r²SCAN run on ScTa2Al4 (I4/mmm) finished: transport spin polarization (negative if minority spins dominate) = 0.00 %, min. plasma freq. over all directions = 3.82 eV, maximum plasma frequency over all directions = 4.10 eV, ρλ figure of merit = 18.2 10⁻¹⁶ Ω m², best-axis ρλ product = 17.1 10⁻¹⁶ Ω m², ρλ along the worst axis = 18.8 10⁻¹⁶ Ω m²
r²SCAN run on Zr3C (R-3m, #166) finished: compression modulus = 114 GPa
r²SCAN run on Ca6PbO8 (Fm-3m), (211) surface finished: surface energy = 1.43 J m-2
rev-vdW-DF2 run on zinc pertechnetate (P-3m1, #164) finished: formation enthalpy = -1.50 eV/atom
r²SCAN+rVV10 run on TaRhTe4 (Pmn21, #31), (0 0 1) face finished: surface energy = 0.20 J m-2
r²SCAN run on Ho2MgGe2 (P4/mbm), (201) surface finished: work function = 3.76 eV
r²SCAN run on MAX-phase Hf2SnN, isolated Cu solute atom finished: solution energy of Cu = -0.07 eV, enthalpy of solution of Cu at saturation = 0.02 eV, change in crystal volume on incorporating a single copper impurity = -6.1 Å3, solution enthalpy difference (at saturation minus from the element) = 0.09 eV
rev-vdW-DF2 run on Bi2SnTe4 (R-3m) finished: computed smallest valence-to-conduction band separation at the same k-point = 0.33 eV
r²SCAN run on C14 Laves phase YRe2, spin-restricted finished: compression modulus = 214 GPa
r²SCAN+rVV10 run on ZrSnO3 (Amm2) finished: net magnetization = 0.00 μ_B/atom
r²SCAN run on Ni3Pt2 (Cmmm, #65), (5 1 1) face, slab: large finished: *CO adsorption energy ΔE from r2SCAN = -1.717 eV
rev-vdW-DF2 run on Ga8Ge3SbBr32 (C2/m, #12) (remark: the magnetic order is undecided) finished: largest atomic magnetic moment = 0.37 Bohr magnetons, saturation magnetization = 0.01 T